Relaxed structures from a DFT study of the L10 TiAl(101) / 7.2 O atoms per nm² / L10 TiAl(101) junction

They can include metastable forms and reference structures, such as a clean host or a free molecule. Learned potentials proposed many of the starting structures, and made any amorphous part.

One of the parted halves (Al25O3Ti25), relaxed in r2SCAN with the first 20 atoms held:
53
Lattice="7.4861 0 0 -3.0761 9.2798 0 0 0 35" pbc="T T F"
Ti 4.259 0.601 25.166
Al 6.946 1.529 25.166
Ti 2.147 2.457 25.166
Al 4.833 3.385 25.166
Ti 0.034 4.313 25.166
Al 2.721 5.241 25.166
Ti 5.408 6.169 25.166
Al 0.609 7.097 25.166
Ti 3.295 8.025 25.166
Al -1.504 8.953 25.166
Al 5.89 0.327 27.479
Ti 1.09 1.255 27.479
Al 3.777 2.183 27.479
Ti -1.022 3.111 27.479
Al 1.665 4.039 27.479
Ti 4.352 4.967 27.479
Al -0.448 5.895 27.479
Ti 2.239 6.823 27.479
Al -2.56 7.751 27.479
Ti 0.127 8.679 27.479
O 2.643 0.82 17.189
O 0.38 2.738 17.188
O 4.113 9.203 17.203
Ti -1.64 8.895 17.954
Ti 2.055 2.43 18.102
Al 6.877 1.497 18.153
Al 5.324 6.104 18.226
Ti 4.155 0.523 18.333
Al 4.69 3.329 18.278
Ti -0.141 4.224 18.258
Al 2.563 5.169 18.295
Al 0.497 6.987 18.29
Ti 3.185 7.897 18.254
Al 5.821 0.196 20.531
Ti 1.025 1.12 20.476
Al 3.666 2.115 20.531
Ti 6.34 2.949 20.542
Al 1.558 3.941 20.517
Al 4.856 7.671 20.457
Ti 4.272 4.897 20.571
Al -0.545 5.776 20.561
Ti 2.111 6.709 20.633
Ti 0.043 8.609 20.574
Al 0.518 2.721 22.841
Ti -1.04 7.361 22.822
Al 2.614 0.881 22.858
Ti 5.302 1.783 22.857
Ti 3.205 3.662 22.856
Al 5.89 4.574 22.855
Ti 1.096 5.512 22.898
Al 3.779 6.441 22.86
Al 1.658 8.296 22.876
Ti 4.345 9.226 22.856

One of the parted halves (Al25O4Ti25), relaxed in r2SCAN with the first 20 atoms held:
54
Lattice="7.4861 0 0 -3.0761 9.2798 0 0 0 35" pbc="T T F"
Ti 4.132 0.443 6.5
Al 6.819 1.371 6.5
Ti 2.02 2.299 6.5
Al 4.707 3.227 6.5
Ti -0.093 4.155 6.5
Al 2.594 5.083 6.5
Ti 5.281 6.011 6.5
Al 0.482 6.939 6.5
Ti 3.169 7.867 6.5
Al -1.631 8.795 6.5
Al 5.763 0.169 8.812
Ti 0.964 1.097 8.812
Al 3.65 2.025 8.812
Ti 6.337 2.953 8.812
Al 1.538 3.881 8.812
Ti 4.225 4.809 8.812
Al -0.574 5.737 8.812
Ti 2.112 6.665 8.812
Al 4.799 7.593 8.812
Ti 0 8.521 8.812
Al 2.599 0.808 11.103
Ti 5.275 1.764 11.127
Al 0.47 2.674 11.093
Ti 3.162 3.614 11.118
Al 5.849 4.534 11.127
Ti 1.052 5.456 11.127
Al 3.74 6.397 11.15
Ti -1.048 7.304 11.103
Al 1.637 8.241 11.148
Ti 4.329 9.177 11.115
Ti 2.086 2.388 13.332
Al 6.896 1.472 13.381
Ti 0.003 4.222 13.399
Al -1.525 8.877 13.402
Ti 4.229 0.585 13.453
Al 4.781 3.342 13.481
Al 2.696 5.2 13.497
Ti 5.406 6.11 13.458
Al 0.594 7.032 13.474
Ti 3.29 8.014 13.514
Ti 1.03 1.19 15.665
Al 3.64 2.177 15.673
Al 1.676 3.979 15.675
Al 5.737 0.25 15.776
Ti 6.452 3.04 15.823
Al -0.413 5.79 15.774
Al 4.942 7.656 15.771
Ti 0.053 8.598 15.76
Ti 4.388 4.946 15.895
Ti 2.233 6.823 15.941
O 6.84 1.354 16.669
O -1.449 4.598 16.802
O 3.88 6.511 16.839
O 1.65 8.415 16.819

One of the parted halves (Al25OTi25), relaxed in r2SCAN with the first 20 atoms held:
51
Lattice="7.4861 0 0 -3.0761 9.2798 0 0 0 35" pbc="T T F"
Ti 4.259 0.601 25.166
Al 6.946 1.529 25.166
Ti 2.147 2.457 25.166
Al 4.833 3.385 25.166
Ti 0.034 4.313 25.166
Al 2.721 5.241 25.166
Ti 5.408 6.169 25.166
Al 0.609 7.097 25.166
Ti 3.295 8.025 25.166
Al -1.504 8.953 25.166
Al 5.89 0.327 27.479
Ti 1.09 1.255 27.479
Al 3.777 2.183 27.479
Ti -1.022 3.111 27.479
Al 1.665 4.039 27.479
Ti 4.352 4.967 27.479
Al -0.448 5.895 27.479
Ti 2.239 6.823 27.479
Al -2.56 7.751 27.479
Ti 0.127 8.679 27.479
O 2.558 0.819 17.197
Ti -1.59 8.811 18.046
Al 5.288 6.056 18.13
Ti 4.149 0.507 18.244
Al 6.807 1.385 18.222
Ti 2.082 2.37 18.238
Al 2.546 5.097 18.216
Al 4.759 3.299 18.256
Ti -0.116 4.2 18.34
Al 0.531 6.969 18.276
Ti 3.207 7.855 18.361
Al 5.792 0.215 20.54
Ti 0.985 1.072 20.465
Al 3.685 2.105 20.529
Al 1.573 3.914 20.548
Ti 4.257 4.873 20.537
Al -0.554 5.791 20.539
Al 4.855 7.64 20.491
Ti 0.039 8.606 20.538
Ti 6.369 2.99 20.594
Ti 2.113 6.689 20.589
Al 2.616 0.881 22.846
Ti -1.037 7.359 22.818
Ti 5.299 1.79 22.86
Al 0.526 2.717 22.857
Ti 3.22 3.673 22.87
Al 5.885 4.585 22.862
Ti 1.093 5.499 22.882
Al 3.781 6.444 22.852
Al 1.654 8.292 22.867
Ti 4.343 9.228 22.855

One of the parted halves (Al25O3Ti25), relaxed in r2SCAN with the first 20 atoms held:
53
Lattice="7.4861 0 0 -3.0761 9.2798 0 0 0 35" pbc="T T F"
Ti 4.132 0.443 6.5
Al 6.819 1.371 6.5
Ti 2.02 2.299 6.5
Al 4.707 3.227 6.5
Ti -0.093 4.155 6.5
Al 2.594 5.083 6.5
Ti 5.281 6.011 6.5
Al 0.482 6.939 6.5
Ti 3.169 7.867 6.5
Al -1.631 8.795 6.5
Al 5.763 0.169 8.812
Ti 0.964 1.097 8.812
Al 3.65 2.025 8.812
Ti 6.337 2.953 8.812
Al 1.538 3.881 8.812
Ti 4.225 4.809 8.812
Al -0.574 5.737 8.812
Ti 2.112 6.665 8.812
Al 4.799 7.593 8.812
Ti 0 8.521 8.812
Al 2.591 0.829 11.109
Ti 5.286 1.754 11.131
Al 0.478 2.678 11.138
Ti 3.175 3.612 11.11
Al 5.86 4.536 11.132
Ti 1.053 5.459 11.118
Al 3.739 6.39 11.119
Ti -1.046 7.331 11.118
Al 1.635 8.239 11.118
Ti 4.312 9.177 11.115
Ti 4.211 0.528 13.389
Ti 2.145 2.418 13.412
Al 2.684 5.195 13.426
Ti 5.372 6.136 13.411
Al 0.571 7.03 13.446
Ti 3.272 7.986 13.424
Al -1.542 8.905 13.433
Al 6.904 1.487 13.479
Al 4.82 3.33 13.473
Ti 0.014 4.267 13.476
Ti 1.066 1.222 15.734
Al 3.79 2.129 15.668
Ti 4.32 4.92 15.745
Al -2.562 7.752 15.721
Ti 0.132 8.604 15.75
Al 5.855 0.277 15.79
Al 1.692 3.984 15.84
Al -0.53 5.863 15.779
Ti 2.147 6.769 15.765
Ti -1.003 3.09 15.956
O 0.662 2.752 16.815
O 5.887 4.691 16.802
O 1.733 8.354 16.775

One of the parted halves (Al25O2Ti25), relaxed in r2SCAN with the first 20 atoms held:
52
Lattice="7.4861 0 0 -3.0761 9.2798 0 0 0 35" pbc="T T F"
Ti 4.259 0.601 25.166
Al 6.946 1.529 25.166
Ti 2.147 2.457 25.166
Al 4.833 3.385 25.166
Ti 0.034 4.313 25.166
Al 2.721 5.241 25.166
Ti 5.408 6.169 25.166
Al 0.609 7.097 25.166
Ti 3.295 8.025 25.166
Al -1.504 8.953 25.166
Al 5.89 0.327 27.479
Ti 1.09 1.255 27.479
Al 3.777 2.183 27.479
Ti -1.022 3.111 27.479
Al 1.665 4.039 27.479
Ti 4.352 4.967 27.479
Al -0.448 5.895 27.479
Ti 2.239 6.823 27.479
Al -2.56 7.751 27.479
Ti 0.127 8.679 27.479
O 2.504 0.844 17.186
O 1.661 8.14 17.183
Ti 4.158 0.445 18.04
Al 5.341 6.098 18.127
Ti -1.682 8.889 18.081
Al 0.542 6.985 18.211
Al 6.827 1.483 18.283
Ti 2.061 2.381 18.273
Al 4.781 3.271 18.255
Al 2.574 5.044 18.253
Ti 3.179 7.795 18.291
Ti -0.089 4.253 18.388
Al 5.79 0.22 20.484
Ti 0.982 1.101 20.519
Al 3.705 2.091 20.505
Ti 4.278 4.872 20.526
Al 4.843 7.651 20.5
Ti 0.029 8.619 20.475
Ti 6.387 3.023 20.636
Al 1.587 3.914 20.577
Al -0.558 5.812 20.572
Ti 2.09 6.656 20.566
Al 2.627 0.878 22.838
Ti 5.306 1.789 22.849
Al 3.779 6.447 22.846
Ti -1.036 7.373 22.824
Al 1.653 8.292 22.842
Al 0.528 2.718 22.876
Ti 3.228 3.672 22.871
Al 5.881 4.599 22.871
Ti 1.085 5.496 22.888
Ti 4.341 9.235 22.868

One of the parted halves (Al25O2Ti25), relaxed in r2SCAN with the first 20 atoms held:
52
Lattice="7.4861 0 0 -3.0761 9.2798 0 0 0 35" pbc="T T F"
Ti 4.132 0.443 6.5
Al 6.819 1.371 6.5
Ti 2.02 2.299 6.5
Al 4.707 3.227 6.5
Ti -0.093 4.155 6.5
Al 2.594 5.083 6.5
Ti 5.281 6.011 6.5
Al 0.482 6.939 6.5
Ti 3.169 7.867 6.5
Al -1.631 8.795 6.5
Al 5.763 0.169 8.812
Ti 0.964 1.097 8.812
Al 3.65 2.025 8.812
Ti 6.337 2.953 8.812
Al 1.538 3.881 8.812
Ti 4.225 4.809 8.812
Al -0.574 5.737 8.812
Ti 2.112 6.665 8.812
Al 4.799 7.593 8.812
Ti 0 8.521 8.812
Al 2.599 0.834 11.126
Ti 5.292 1.75 11.108
Al 0.49 2.677 11.127
Ti 3.178 3.613 11.117
Al 5.864 4.538 11.109
Ti 1.052 5.471 11.134
Al 3.738 6.398 11.122
Ti -1.051 7.329 11.12
Al 1.637 8.247 11.139
Ti 4.314 9.167 11.117
Ti 4.253 0.569 13.444
Al 6.927 1.48 13.421
Al 4.822 3.332 13.417
Ti 0.027 4.278 13.43
Al 2.686 5.211 13.415
Ti 5.381 6.126 13.38
Al -1.523 8.918 13.438
Ti 2.144 2.461 13.45
Al 0.576 7.052 13.487
Ti 3.285 7.979 13.469
Ti 1.038 1.228 15.679
Al 3.775 2.152 15.717
Ti 6.434 3.033 15.672
Ti 4.314 4.914 15.673
Al -0.543 5.846 15.719
Al -2.505 7.746 15.719
Ti 0.138 8.66 15.763
Al 5.89 0.308 15.903
Al 1.558 3.927 15.879
Ti 2.174 6.817 15.879
O 2.683 5.15 16.682
O 1.709 8.382 16.84

One of the parted halves (Al25O3Ti25), relaxed in r2SCAN with the first 20 atoms held:
53
Lattice="7.4861 0 0 -3.0761 9.2798 0 0 0 35" pbc="T T F"
Ti 4.259 0.601 25.166
Al 6.946 1.529 25.166
Ti 2.147 2.457 25.166
Al 4.833 3.385 25.166
Ti 0.034 4.313 25.166
Al 2.721 5.241 25.166
Ti 5.408 6.169 25.166
Al 0.609 7.097 25.166
Ti 3.295 8.025 25.166
Al -1.504 8.953 25.166
Al 5.89 0.327 27.479
Ti 1.09 1.255 27.479
Al 3.777 2.183 27.479
Ti -1.022 3.111 27.479
Al 1.665 4.039 27.479
Ti 4.352 4.967 27.479
Al -0.448 5.895 27.479
Ti 2.239 6.823 27.479
Al -2.56 7.751 27.479
Ti 0.127 8.679 27.479
O 2.513 0.874 17.18
O 1.638 8.154 17.18
O 1.549 4.082 17.314
Ti 4.169 0.469 18.042
Al 5.363 6.14 18.084
Ti -1.669 8.923 18.1
Ti 2.089 2.442 18.181
Al 6.818 1.448 18.324
Al 4.834 3.253 18.281
Al 2.68 5.164 18.257
Al 0.507 7.075 18.286
Ti 3.175 7.823 18.274
Ti -0.09 4.269 18.355
Al 5.795 0.222 20.497
Ti 0.994 1.126 20.517
Al 3.711 2.094 20.508
Ti 4.278 4.868 20.483
Ti 2.068 6.641 20.532
Al 4.844 7.66 20.487
Ti 0.027 8.63 20.493
Ti 6.387 3.017 20.645
Al 1.595 3.919 20.604
Al -0.571 5.819 20.578
Al 2.63 0.886 22.843
Al 3.777 6.45 22.833
Ti -1.042 7.378 22.827
Al 1.658 8.288 22.842
Ti 5.312 1.785 22.857
Al 0.533 2.723 22.878
Ti 3.232 3.671 22.859
Al 5.879 4.602 22.87
Ti 1.082 5.499 22.887
Ti 4.354 9.245 22.87

One of the parted halves (Al25OTi25), relaxed in r2SCAN with the first 20 atoms held:
51
Lattice="7.4861 0 0 -3.0761 9.2798 0 0 0 35" pbc="T T F"
Ti 4.132 0.443 6.5
Al 6.819 1.371 6.5
Ti 2.02 2.299 6.5
Al 4.707 3.227 6.5
Ti -0.093 4.155 6.5
Al 2.594 5.083 6.5
Ti 5.281 6.011 6.5
Al 0.482 6.939 6.5
Ti 3.169 7.867 6.5
Al -1.631 8.795 6.5
Al 5.763 0.169 8.812
Ti 0.964 1.097 8.812
Al 3.65 2.025 8.812
Ti 6.337 2.953 8.812
Al 1.538 3.881 8.812
Ti 4.225 4.809 8.812
Al -0.574 5.737 8.812
Ti 2.112 6.665 8.812
Al 4.799 7.593 8.812
Ti 0 8.521 8.812
Al 2.606 0.829 11.128
Ti 5.294 1.761 11.121
Al 0.492 2.679 11.112
Ti 3.175 3.622 11.121
Al 5.861 4.541 11.104
Ti 1.056 5.471 11.128
Al 3.741 6.403 11.122
Ti -1.047 7.323 11.124
Al 1.639 8.255 11.141
Ti 4.329 9.177 11.118
Al 6.93 1.484 13.413
Ti 2.131 2.43 13.418
Al 4.804 3.342 13.425
Ti -0.002 4.262 13.385
Ti 5.374 6.115 13.388
Ti 4.256 0.582 13.466
Al 2.686 5.21 13.456
Al 0.587 7.057 13.482
Ti 3.302 8.002 13.462
Al -1.508 8.91 13.45
Ti 6.437 3.031 15.646
Ti 1.025 1.23 15.662
Ti 4.365 4.93 15.664
Al -0.465 5.836 15.722
Al 3.751 2.207 15.767
Al 1.657 4.045 15.791
Ti 2.24 6.839 15.773
Al -2.495 7.718 15.77
Ti 0.171 8.665 15.782
Al 5.902 0.318 15.924
O 1.74 8.359 16.833

One of the parted halves (Al25O4Ti25), relaxed in r2SCAN with the first 20 atoms held:
54
Lattice="7.4861 0 0 -3.0761 9.2798 0 0 0 35" pbc="T T F"
Ti 4.259 0.601 25.166
Al 6.946 1.529 25.166
Ti 2.147 2.457 25.166
Al 4.833 3.385 25.166
Ti 0.034 4.313 25.166
Al 2.721 5.241 25.166
Ti 5.408 6.169 25.166
Al 0.609 7.097 25.166
Ti 3.295 8.025 25.166
Al -1.504 8.953 25.166
Al 5.89 0.327 27.479
Ti 1.09 1.255 27.479
Al 3.777 2.183 27.479
Ti -1.022 3.111 27.479
Al 1.665 4.039 27.479
Ti 4.352 4.967 27.479
Al -0.448 5.895 27.479
Ti 2.239 6.823 27.479
Al -2.56 7.751 27.479
Ti 0.127 8.679 27.479
O 2.542 0.85 17.218
O 0.354 2.776 17.243
O 3.717 6.201 17.206
O 1.63 8.188 17.165
Ti 4.216 0.495 18.043
Al 5.365 6.138 18.044
Ti 2.039 2.463 18.125
Ti 3.247 7.787 18.138
Al 2.62 5.13 18.235
Al 0.541 7.038 18.219
Ti -1.588 8.932 18.239
Al 6.853 1.523 18.25
Al 4.727 3.28 18.327
Ti -0.109 4.293 18.269
Al 5.817 0.225 20.494
Ti 0.994 1.127 20.524
Al 3.687 2.097 20.51
Al 1.583 3.94 20.535
Al 4.856 7.652 20.474
Ti 0.053 8.613 20.515
Ti 6.363 3.014 20.613
Ti 4.294 4.884 20.553
Al -0.537 5.814 20.586
Ti 2.112 6.685 20.555
Al 2.626 0.88 22.847
Al 3.784 6.453 22.846
Ti -1.033 7.373 22.845
Al 1.663 8.3 22.844
Ti 5.307 1.796 22.862
Al 0.528 2.73 22.86
Ti 3.223 3.669 22.868
Al 5.892 4.6 22.873
Ti 1.102 5.506 22.886
Ti 4.342 9.239 22.867

One of the parted halves (Al25O4Ti25, net moment 10 μB), relaxed in r2SCAN with the first 20 atoms held:
54
Lattice="7.4861 0 0 -3.0761 9.2798 0 0 0 35" pbc="T T F"
Ti 4.132 0.443 6.5
Al 6.819 1.371 6.5
Ti 2.02 2.299 6.5
Al 4.707 3.227 6.5
Ti -0.093 4.155 6.5
Al 2.594 5.083 6.5
Ti 5.281 6.011 6.5
Al 0.482 6.939 6.5
Ti 3.169 7.867 6.5
Al -1.631 8.795 6.5
Al 5.763 0.169 8.812
Ti 0.964 1.097 8.812
Al 3.65 2.025 8.812
Ti 6.337 2.953 8.812
Al 1.538 3.881 8.812
Ti 4.225 4.809 8.812
Al -0.574 5.737 8.812
Ti 2.112 6.665 8.812
Al 4.799 7.593 8.812
Ti 0 8.521 8.812
Al 2.591 0.803 11.105
Ti 5.272 1.757 11.129
Al 0.467 2.662 11.093
Ti 3.167 3.614 11.12
Al 5.851 4.531 11.127
Ti 1.048 5.455 11.134
Ti -1.055 7.304 11.105
Ti 4.32 9.167 11.12
Al 3.743 6.403 11.151
Al 1.635 8.246 11.154
Al 6.898 1.474 13.376
Ti 2.092 2.401 13.356
Ti 0.016 4.223 13.409
Al -1.523 8.875 13.396
Ti 4.226 0.597 13.469
Al 4.792 3.362 13.479
Al 2.714 5.221 13.504
Ti 5.421 6.123 13.459
Al 0.603 7.039 13.478
Ti 3.29 8.023 13.518
Ti 1.1 1.2 15.656
Al 3.697 2.24 15.675
Al 1.713 4.033 15.675
Al 5.775 0.281 15.778
Ti 6.458 3.078 15.814
Al -0.39 5.819 15.767
Al -2.525 7.679 15.758
Ti 0.07 8.621 15.76
Ti 4.414 4.987 15.893
Ti 2.262 6.862 15.949
O 6.885 1.4 16.635
O -1.422 4.639 16.804
O 3.908 6.551 16.844
O 1.677 8.457 16.823

One of the parted halves (Al25OTi25, net moment 10.3 μB), relaxed in r2SCAN with the first 20 atoms held:
51
Lattice="7.4861 0 0 -3.0761 9.2798 0 0 0 35" pbc="T T F"
Ti 4.259 0.601 25.166
Al 6.946 1.529 25.166
Ti 2.147 2.457 25.166
Al 4.833 3.385 25.166
Ti 0.034 4.313 25.166
Al 2.721 5.241 25.166
Ti 5.408 6.169 25.166
Al 0.609 7.097 25.166
Ti 3.295 8.025 25.166
Al -1.504 8.953 25.166
Al 5.89 0.327 27.479
Ti 1.09 1.255 27.479
Al 3.777 2.183 27.479
Ti -1.022 3.111 27.479
Al 1.665 4.039 27.479
Ti 4.352 4.967 27.479
Al -0.448 5.895 27.479
Ti 2.239 6.823 27.479
Al -2.56 7.751 27.479
Ti 0.127 8.679 27.479
O 2.518 0.794 17.178
Ti -1.674 8.807 18.004
Al 5.267 6.043 18.129
Ti 4.099 0.412 18.233
Al 6.741 1.359 18.227
Ti 2.026 2.339 18.244
Al 2.521 5.066 18.208
Al 4.708 3.242 18.251
Al 0.445 6.905 18.263
Ti 3.163 7.811 18.337
Ti -0.169 4.147 18.385
Al 5.768 0.187 20.537
Ti 0.968 1.077 20.469
Al 3.671 2.076 20.512
Ti 4.24 4.847 20.538
Al -0.589 5.77 20.548
Al 4.834 7.616 20.475
Ti 0.014 8.588 20.516
Ti 6.362 2.973 20.603
Al 1.559 3.898 20.552
Ti 2.083 6.679 20.584
Al 2.612 0.876 22.845
Al 3.769 6.444 22.847
Ti -1.045 7.357 22.817
Ti 5.293 1.784 22.86
Al 0.522 2.709 22.861
Ti 3.216 3.671 22.858
Al 5.88 4.579 22.866
Ti 1.081 5.487 22.881
Al 1.648 8.286 22.866
Ti 4.339 9.223 22.851
